Ti3Ga (#194), in the unit cell of Ti3Sn by HSE06 (remark: without LO-TO splitting) => highest-frequency Γ mode without LO–TO splitting 272 cm-1
cubic perovskite BaSiO3 by PBEsol => electron effective mass 0.24 mₑ
Ir5Pt (#123) by r2SCAN => D(E) averaged from about 0.4 eV below to about 0.4 eV above E_F 1.004 states/eV per atom
TiRhAl (#194) by PBEsol => mean atomic volume 14.4 Å³ per atom
Sc5P4As (Immm) by MS0 => E_f -1.58 eV/atom
ScAl2CNO (#166), -1.5% [11-20] uniaxial strain by r2SCAN+rVV10 => mean atomic volume 11.0 Å³ per atom
MgRhCu2 (#123) by HSE06 => D(E) averaged from about 0.2 eV below to about 0.2 eV above E_F 0.316 states/eV per atom, mean Fermi velocity ⟨v_F⟩ 6.456 10⁵ m/s
KLi2F3 (#71), +0.8% biaxial strain parallel to (010) by PBEsol => mean atomic volume 11.6 Å³ per atom